Calculated properties

amorphous Si3N4 with 4.3 NH2 and 4.3 NH per nm², HfCl4 adsorbed on a full inhibitor layer of (3-aminopropyl)triethoxysilane (bound by APTES → SiC9H22NO3* + H*; 1.7 per nm²), 1.16 nm² cell by rev-vdW-DF2//r2SCAN+rVV10 (remark: not checked against measurements; one patch of a glass that a learned potential made; the reference layer relaxed to a lower form; the slab has a lower form) → molecular adsorption energy (negative if bound) -1.63 eV
bare W(110) surface, reaction Mo(cht)(CO)3 → C10H7MoO3* + H* (by C-H scission; Mo(cht)(CO)3 = tricarbonyl(cycloheptatriene)molybdenum) at a full inhibitor layer of aniline (bound by aniline → C6H6N* + ½ H2; 2.7 per nm²), 1.48 nm² surface unit cell by rev-vdW-DF2//r2SCAN+rVV10 (remark: not checked against measurements; from a constrained structure, not a true saddle) → transition-state energy (relative to the separated reactants) 0.76 eV, activation barrier (from the adsorbed state) 1.41 eV, shift of the transition-state energy by the inhibitor (inhibited less uninhibited surface, each at its best site) 6.01 eV
distorted cubic TaN(100), bare, reaction hexyne → C6H9* + H* (by C-H scission, with the H going to the surface's N; hexyne = 3-hexyne), A = 1.54 nm², P = 10 Pa by transition-state theory on optB88-vdW//r2SCAN+rVV10 (remark: r2SCAN+rVV10 missed its lab check on sticking probabilities; a structure isn't fully relaxed; its electronic state is in doubt; other bonds change too; the ideal slab's distortion is peculiar to this cell; the product can fall back, so it assumes a further step that takes 1 s; with estimated vibrations) → log10 of the net rate per site in s⁻¹, ignoring competing reactions (150 °C) -4.9, log10 of the net rate per site in s⁻¹, ignoring competing reactions (250 °C) -2.9, log10 of the net rate per site in s⁻¹, ignoring competing reactions (350 °C) -2.7, log10 of the net rate per site in s⁻¹, ignoring competing reactions (450 °C) -2.5
clean (100)-oriented TiN surface, trimethylindium adsorbed on a full inhibitor layer of butanethiol (bound by BuSH → C4H9S* + ½ H2; 5.6 per nm²), less one molecule per cell,, A = 1.78 nm², P = 10 Pa by transition-state theory on rev-vdW-DF2//r2SCAN+rVV10 (remark: not checked against measurements; its electronic state is in doubt; the reference layer relaxed to a lower form; with estimated vibrations) → log10 of the equilibrium fractional coverage by the intact molecule, ignoring reactions (250 °C) -9.4
(101) surface of α-cristobalite SiO2 at a coverage of 4.9 NH2 nm⁻², reaction N-H* + HfCp(NMe2)3 → N-Hf(NMe2)3* + CpH (HfCp(NMe2)3 = (cyclopentadienyl)tris(dimethylamido)hafnium), 1.63 nm² surface unit cell by r2SCAN+rVV10 (remark: not checked against measurements; the slab has a lower form; the surface is metastable, as it has a lower form) → reaction energy (from the separated reactants to the adsorbed products) -0.27 eV, reaction energy (from the separated reactants to the separated products) 0.18 eV, desorption energy of the gaseous product 0.45 eV
bare Mo(110) surface, reaction [C5H14NSi]* + Ta(NtBu)(NMe2)3 → NMe2* + [C5H14NSi]Ta(NtBu)(NMe2)2* (Ta(NtBu)(NMe2)3 = (tert-butylimido)tris(dimethylamido)tantalum) at a full inhibitor layer of (dimethylamino)trimethylsilane (bound by SiMe3(NMe2) → SiC5H14N* + ½ H2; 2.0 per nm²), 1.54 nm² surface unit cell by r2SCAN+rVV10 (remark: not checked against measurements) → reaction energy (from the separated reactants to the adsorbed products) 0.12 eV
Ru(0001)-(2×2)-O (0.25 ML, hcp sites), bis(ethylcyclopentadienyl)ruthenium adsorbed on a full inhibitor layer of butanethiol (bound by BuSH → C4H9S* + ½ H2; 5.7 per nm²), less one molecule per cell,, 1.76 nm² surface unit cell by transition-state theory on r2SCAN+rVV10 (remark: not checked against measurements; the reference layer relaxed to a lower form; with estimated vibrations) → log10 of the rate constant of molecular desorption in s⁻¹ (150 °C) 12.4
bare Cu(111) surface, reaction [C2F3O2]* + Ru(tmm)(CO)3 → [C2F3O2]Ru(tmm)(CO)2* + CO (Ru(tmm)(CO)3 = tricarbonyl(trimethylenemethane)ruthenium) at a full inhibitor layer of CF3COOH (bound by CF3COOH → C2O2F3* + ½ H2; 6.1 per nm²), A = 1.48 nm², P = 10 Pa by transition-state theory on optB88-vdW//r2SCAN+rVV10 (remark: not checked against measurements; a higher saddle may lie on the way; a spectator ligand has slipped on or left its metal; with estimated vibrations) → log10 of the net rate per site in s⁻¹, ignoring competing reactions (150 °C) -25.9, log10 of the net rate per site in s⁻¹, ignoring competing reactions (250 °C) -21.2, log10 of the net rate per site in s⁻¹, ignoring competing reactions (350 °C) -17.9
hydroxylated monoclinic HfO2(-111), with 2.3 terminal OH and 2.3 bridging OH per nm², reaction O-[C3H9Si]* + MoO2Cl2 → O-MoOCl2(O[C3H9Si])* at a full inhibitor layer of (dimethylamino)trimethylsilane (bound by SiMe3(NMe2) + H* → SiC3H9* + C2H7N; 3.1 per nm²), less one molecule per cell,, 1.31 nm² cell by optB88-vdW//r2SCAN+rVV10 (remark: not checked against measurements; the reference layer relaxed to a lower form) → reaction energy (from the separated reactants to the adsorbed products) -1.89 eV
amorphous Al2O3 with 7.2 OH per nm², reaction MoCl5 → MoCl4* + Cl* at a full inhibitor layer of phenylphosphonic acid (bound by PhPO3H2 + OH* → PC6H6O3* + H2O; 3.6 per nm²), less one molecule per cell,, 1.11 nm² cell, gas at 10 Pa by transition-state theory on optB88-vdW//r2SCAN+rVV10 (remark: not checked against measurements; an unconfirmed saddle; one patch of a glass that a learned potential made; the product can fall back, so it assumes a further step that takes 1 s; the reference layer relaxed to a lower form; the slab has a lower form; with estimated vibrations) → log10 of the net rate per site in s⁻¹, ignoring competing reactions (250 °C) -21.9, log10 of the net rate per site in s⁻¹, ignoring competing reactions (400 °C) -20.1, log10 of the net rate per site in s⁻¹, ignoring competing reactions (550 °C) -19.0
H-passivated Si(100)-2×1 with each dimer atom bonded to one H, tetraisopropoxohafnium adsorbed, 2.36 nm² surface unit cell by optB88-vdW//r2SCAN+rVV10 (remark: not checked against measurements) → molecular adsorption energy (negative if bound) -1.04 eV
amorphous TiO2 with 4.1 OH per nm², reaction Ru(acac)2(CO)2 → RuC12H14O6* (in which its C bonds to the surface's O; Ru(acac)2(CO)2 = bis(acetylacetonato)dicarbonylruthenium), 1.46 nm² cell, gas at 10 Pa by transition-state theory on rev-vdW-DF2//r2SCAN+rVV10 (remark: this method missed its lab check on sticking probabilities; a lower, reacted state exists; one patch of a glass that a learned potential made; with estimated vibrations) → log10 of the rate constant of the reaction from the adsorbed state in s⁻¹ (250 °C) 2.6
wurtzite CoO(0001) with 5.7 bridging OH per nm² (a model of cobalt's native oxide), reaction O-H* + Hf(NMe2)4 → O-Hf(NMe2)3* + HNMe2 (Hf(NMe2)4 = tetrakis(dimethylamido)hafnium) at a full inhibitor layer of butylphosphonic acid (bound by BuPO3H2 → PC4H10O3* + H*; 2.8 per nm²), 1.40 nm² cell, gas at 10 Pa by transition-state theory on rev-vdW-DF2//r2SCAN+rVV10 (remark: not checked against measurements; a product has no bond to the surface, and might desorb; a surface atom is drawn up, over an unknown barrier; an unconfirmed saddle; other bonds change too; the true top may be higher; this method nearly closes the oxide's gap; with estimated vibrations) → log10 of the net rate per site in s⁻¹, ignoring competing reactions (150 °C) 4.1, log10 of the net rate per site in s⁻¹, ignoring competing reactions (250 °C) 3.0, log10 of the net rate per site in s⁻¹, ignoring competing reactions (350 °C) 1.7
clean (110)-oriented NiAl surface, reaction HfCp(NMe2)3 → C11H22HfN3* + H* (by C-H scission; HfCp(NMe2)3 = (cyclopentadienyl)tris(dimethylamido)hafnium), 0.92 nm² surface unit cell by rev-vdW-DF2//r2SCAN+rVV10 (remark: not checked against measurements) → reaction energy (from the separated reactants to the adsorbed products, with the surface annealed) -0.82 eV
amorphous MoO3 slab with a surface OH density of 4.1 per nm², modeling the native oxide on molybdenum, reaction O-H* + Ru(EtCp)2 → O-Ru(EtCp)* + EtCpH (Ru(EtCp)2 = bis(ethylcyclopentadienyl)ruthenium) at a full inhibitor layer of (dimethylamino)trimethylsilane (bound by SiMe3(NMe2) + H* → SiC3H9* + C2H7N; 2.7 per nm²), less one molecule per cell,, A = 1.46 nm², P = 10 Pa by transition-state theory on optB88-vdW//r2SCAN+rVV10 (remark: not checked against measurements; a lower path may exist; from a constrained structure, not a true saddle; one patch of a glass that a learned potential made; with estimated vibrations) → log10 of the net rate per site in s⁻¹, ignoring competing reactions (150 °C) -14.3, log10 of the net rate per site in s⁻¹, ignoring competing reactions (250 °C) -9.7, log10 of the net rate per site in s⁻¹, ignoring competing reactions (350 °C) -8.3
H-passivated Ge(100)-2×1 with each dimer atom bonded to one H, reaction Ge-H* + Si2H6 → Ge-SiH3* + SiH4, 1.28 nm² surface unit cell by ωB97M-V//r2SCAN+rVV10 with a CCSD(T) cluster correction (remark: r2SCAN+rVV10 missed its lab check on barriers; other bonds change too) → transition-state energy (relative to the separated reactants) 2.06 eV
hydroxylated hexagonal La2O3(0001), with 10.0 OH per nm², reaction Ru(tmm)(CO)3 → Ru(tmm)(CO)2* + CO (Ru(tmm)(CO)3 = tricarbonyl(trimethylenemethane)ruthenium) at a full inhibitor layer of aniline (bound by aniline + OH* → C6H6N* + H2O; 3.3 per nm²), 1.20 nm² cell, gas at 10 Pa by transition-state theory on ωB97M-V//r2SCAN+rVV10 (remark: not checked against measurements; from a constrained structure, not a true saddle; the slab has a lower form; the surface has many forms, and lower ones may exist; with estimated vibrations) → log10 of the rate constant of the reaction from the adsorbed state in s⁻¹ (250 °C) -24.0
amorphous WO3 with 4.1 OH per nm² (a model of tungsten's native oxide), carrying the product of O-H* + Mo(cht)(CO)3 → O-Mo(CO)3(cht·H)*, reaction Mo(CO)3(cht·H)* + H2 → Mo(CO)2(cht·H)(H2)* + CO, 1.46 nm² surface unit cell by HSE06-D3(BJ)//r2SCAN+rVV10 (remark: not checked against measurements; one patch of a glass that a learned potential made; the precursor's own reaction is doubtful) → activation barrier (from the adsorbed state) 1.39 eV, transition-state energy (relative to the separated reactants) 1.27 eV, reaction energy (from the separated reactants to the separated products) 0.74 eV
bare Co(0001) surface, tricarbonyl(trimethylenemethane)ruthenium adsorbed on a full inhibitor layer of butylphosphonic acid (bound by BuPO3H2 → PC4H10O3* + ½ H2; 5.4 per nm²), A = 1.47 nm², P = 10 Pa by transition-state theory on optB88-vdW//r2SCAN+rVV10 (remark: not checked against measurements; with estimated vibrations) → log10 of the equilibrium fractional coverage by the intact molecule, ignoring reactions (250 °C) -10.1